{"formula": "Te", "sg": "Pnnm", "xc": "HSE", "calculated fundamental gap including spin–orbit effects [eV]": 0.00, "lab value": "Te (P3121): band gap 0.33 eV"}
{"formula": "Cs2LiY(BH4)6", "sg": "Fm-3", "xc": "r²SCAN", "highest pure quadrupole resonance frequency of boron [MHz]": 0.389}
{"formula": "ytterbium bromide (YbBr₂)", "sg": "Pnnm", "xc": "r²SCAN+rVV10", "CBM effective mass [mₑ]": 0.43}
{"formula": "Hf₂Cu₂Ga₃ intermetallic", "sg": "C2/m", "xc": "r²SCAN", "calculated fundamental gap including spin–orbit effects [eV]": 0.00}
{"formula": "Tl₂TiBr₂Cl₄", "sg": "C2/m", "xc": "r²SCAN+rVV10", "mean Bader effective charge Q_B of Tl [e]": 0.79, "mean Bader effective charge Q_B of Ti [e]": 2.05, "mean Bader effective charge Q_B of Br [e]": -0.56, "mean Bader effective charge Q_B of Cl [e]": -0.63}
{"formula": "Mg₃Pd₃Au₂ intermetallic", "sg": "Pmmm", "xc": "r²SCAN", "R at λ = 450 nm [%]": 58, "R at λ = 550 nm [%]": 61, "R at λ = 633 nm [%]": 67, "R at λ = 650 nm [%]": 68}
{"formula": "ScPd5Se", "sg": "P4/mmm", "xc": "r²SCAN", "electron occupation of the 3d subshell per scandium atom": 1.6, "occupied Sc 3d band center relative to the Fermi level [eV]": -3.02, "electron occupation of the 4d subshell per palladium atom": 9.3, "occupied Pd 4d band center relative to the Fermi level [eV]": -3.16, "electron occupation of the 4p subshell per selenium atom": 4.3, "occupied Se 4p band center relative to the Fermi level [eV]": -5.47}
{"formula": "CaYCuZn intermetallic", "sg": "P4mm", "xc": "r²SCAN", "CIELAB lightness L*": 71, "colour parameter a*": 5, "colour coordinate b*": 3, "chroma C*": 6}